Computed values

Calculations on La2InGa3Al4 in Amm2 (under uniaxial strain of -0.8% in the [001] direction) with DFT-PBEsol yield a V/N of 20.8 Å^3/atom.
Calculations on Mo3Rh in Fm-3m with PET-OMat-S (machine-learned potential) yield a formation energy from the elements of 0.20 eV/atom.
With DFT-PBEsol, we obtain for dimagnesium carbide in Fm-3m (under biaxial strain of +1.5% in the (110) plane) (remark: without LO-TO splitting) a maximum zone-center phonon frequency (no LO-TO splitting) of 408 1/cm.
Calculations on NiPt2Zn in P4/mmm with DFT-PBEsol yield a net spin moment of 0.09 μB/atom.